Computed values

1. LaYRh₆Ga₄ in P6/mmm: r2SCAN (remark: doubtful: it includes the strain energy of another functional's geometry) formation energy -0.9 eV/atom